Simulation summary

Calculations on the reaction O-B(NMe2)2* + H2O → O-B(NMe2)(OH)* + HNMe2 (co-reactant's ligand exchange; following O-H* + B(NMe2)3 → O-B(NMe2)2* + HNMe2; the grafted B is bonded to one O of the surface) on α-cristobalite SiO2(101) with a single-silanol surface concentration of 4.9 × 10¹⁴ cm⁻² (1.63 nm² supercell) with transition-state theory on RPBE//r²SCAN+rVV10 (remark: r2SCAN+rVV10 missed its lab check on barriers; a lower path may exist) yield a log10 of the rate constant of crossing the barrier in s⁻¹ (from the adsorbed state, 300 °C) of 4.7 and a log10 of the rate constant of crossing the barrier in s⁻¹ (from the adsorbed state, 400 °C) of 5.8.